formula & symmetry & system & theory & minimum optical phonon frequency ω$_{min}$ at the Γ point (imaginary modes negative) [cm^-1] \\
\hline
AlTlAs$_2$ & P4/mmm, no. 123 & at 1.5 GPa & GGA-PBEsol & 51.67 \\